First-principles data

compound; symmetry; system; theory; net magnetization [μB per atom]
Sb₂RuAlO₆; C2/m; external pressure of 6 GPa; LDA; 0.0